First-principles data

## wurtzite AlN, W at the Al position, spin magnetic moments of 2 and 3 μB in charge states +1 and 0, respectively
hybrid DFT (HSE06) results
remark: the spin is unsure; such values missed their lab check
reorganisation energy λ for q = +1, starting at the q = 0 equilibrium geometry: 1.16 eV
Huang–Rhys factor S for relaxation in charge state +1 from the geometry of charge state 0: 43
effective mode energy in charge state +1, one-dimensional +1/0 configuration coordinate: 24 meV
reorganisation energy λ for q = 0, starting at the q = +1 equilibrium geometry: 0.78 eV
Huang–Rhys factor S for relaxation in charge state 0 from the geometry of charge state +1: 30
effective mode energy in charge state 0, one-dimensional +1/0 configuration coordinate: 21 meV

## 4H-SiC (P6$_{3}$mc), B at the Si position paired with Mg at the Si position, both on k sites of Si, spin moment 1 μB in charge state -2 and 0 μB in charge state -3, metastable in charge state -3
DFT (r2SCAN) results
remark: the pair isn't bound at some charges; such values missed their lab check
reorganisation energy λ for q = -2, starting at the q = -3 equilibrium geometry: 0.36 eV
Huang–Rhys factor S for relaxation in charge state -2 from the geometry of charge state -3: 4.6
effective mode energy in charge state -2, one-dimensional -2/-3 configuration coordinate: 68 meV
reorganisation energy λ for q = -3, starting at the q = -2 equilibrium geometry: 0.40 eV
Huang–Rhys factor S for relaxation in charge state -3 from the geometry of charge state -2: 4.9
effective mode energy in charge state -3, one-dimensional -2/-3 configuration coordinate: 75 meV

## alpha-quartz SiO2 (P3221), Tc on Si's site, net spin 2 μB at charge +1 and 1 μB at charge 0
hybrid DFT (HSE06) results
remark: the spin is unsure; such values missed their lab check
reorganisation energy λ for q = +1, starting at the q = 0 equilibrium geometry: 1.19 eV
Huang–Rhys factor S for relaxation in charge state +1 from the geometry of charge state 0: 32
effective mode energy in charge state +1, one-dimensional +1/0 configuration coordinate: 30 meV
reorganisation energy λ for q = 0, starting at the q = +1 equilibrium geometry: 1.20 eV
Huang–Rhys factor S for relaxation in charge state 0 from the geometry of charge state +1: 28
effective mode energy in charge state 0, one-dimensional +1/0 configuration coordinate: 34 meV